orthorhombic Ag2 La1 Pd1 in Cmcm, no. 63; r²SCAN; avg. Bader vol. (La): 22.1 Å^3; avg. Bader vol. (Pd): 20.7 Å^3; avg. Bader vol. (Ag): 21.8 Å^3
tetragonal Bi1 Y2 in P4/nmm, no. 129; r²SCAN+rVV10; log-log slope of magnetic moment versus volume: 1.81; bulk modulus (K): 59.7 GPa
RhPt5Zn4 in P4/mmm; r²SCAN; lightness in the CIE L*a*b* color space: 82; redness (a*): 0.00; CIELAB b* (+ yellow, − blue): 3; CIELAB chroma C*: 3
Pa2TeCl8 in C2/m; r²SCAN+rVV10; c-axis electron effective mass: 8.8 m0; electron effective mass perpendicular to the bc plane: 43 m0